Computed values

Formula, Symmetry, Functional, Lowest ω_opt(Γ) (< 0 if imaginary) [cm-1]
tetragonal WFe2Al intermetallic, P4/mmm, EAM (force field), 155.9
orthorhombic TaSi2C3, Cmc21, PBEsol, 123.8